rSCAN predicts that a 2D sheet of ZrSnS4 (zirconium tin sulfide) (P2/m, #10) (layer count 1) has an ionization energy of 6.92 eV. PBEsol gives a (110) film of ScInN2 (about 9 Å thick ({100} on the underlying cubic axes), with Al for the outermost Sc) an ionization energy of 4.36 eV. PBE+D3(BJ) gives the (11-20) facet of InAlO3 (indium aluminum oxide) (R3c, #161) (10.3 Å thick film) an ionization energy of 6.60 eV. WC predicts that a 2D sheet of ordered GaSe0.5S0.5 has an ionization energy of 5.95 eV. PBE+D3(BJ) predicts that the (11-20) surface of Cd5S3SeTe (R3m) (6.4 Å film) has an ionization energy of 5.50 eV. r²SCAN gives a 2D sheet of HfSnS3Se (remark: doubtful) an ionization energy of 6.46 eV. HSE06@PBE predicts that the ordered Ga0.5Al0.5N(010) surface (Cm, #8) (7.9 Å thick film) has an ionization energy of 6.59 eV. rVV10 gives a 2D sheet of ordered Hf0.5Ti0.5AsBr (Pm, #6) (layer count 1) (remark: doubtful) an ionization energy of 5.04 eV. PBE predicts that a 2D sheet of Pt3SSe5 (P31m, #157) (layer count 1) (remark: doubtful) has an ionization energy of 5.93 eV. HSEsol predicts that a 2D sheet of BiBr3 (bismuth bromide) has an ionization energy of 8.02 eV. PBE predicts that the ordered Sc0.5Ga0.25Al0.25N(110) surface (P4/mmm, #123) (8.7 Å thick film) has an ionization energy of 3.74 eV. PBE predicts that the ordered In0.75Al0.25P(010) surface (Cm, #8) (6.2 Å thick film) has an ionization energy of 5.36 eV.